Calculated properties

rev-vdW-DF2 run on Cd3Sn4GeO8 (Pm), at 3 GPa finished: mass per unit volume = 6.441 g/cm3, average nearest-neighbor distance = 2.101 angstrom
r2SCAN run on YScCO (R-3m) finished: mass per unit volume = 4.334 g/cm3, average nearest-neighbor distance = 2.216 angstrom, cell parameter a = 3.548 angstrom, cell length c = 34.13 angstrom, average distance from the Sc site to the atoms in its nearest-neighbour shell = 2.076 angstrom
HSE06 run on HfTiFe3Sb2 (P1) finished: mass per unit volume = 10.02 g/cm3, average nearest-neighbor distance = 2.530 angstrom, cell parameter a = 7.262 angstrom, lattice constant b = 7.312 angstrom, cell length c = 7.317 angstrom
PBEsol run on Co5Ni3Ag2 (Amm2) finished: mass per unit volume = 9.711 g/cm3, average nearest-neighbor distance = 2.459 angstrom, cell parameter a = 4.101 angstrom, lattice constant b = 2.550 angstrom, cell length c = 22.45 angstrom, average distance from the Ag site to its 12 nearest neighbors = 2.592 angstrom